Computed values

1. MnCo3PbGe3 in #146: optB88-vdW (remark: doubtful: it includes the strain energy of another functional's geometry) E_form 0.12 eV/atom
2. La2NClI2 in P-4m2: SevenNet-l3i5 (machine-learned potential) E_form -1.42 eV/atom
3. Mg2GeSiN4 in #7: PBE (remark: doubtful: it includes the strain energy of another functional's geometry) E_form -0.84 eV/atom
4. Na2Au2SeTe in P4mm: revPBE (remark: doubtful: it includes the strain energy of another functional's geometry) E_form -0.37 eV/atom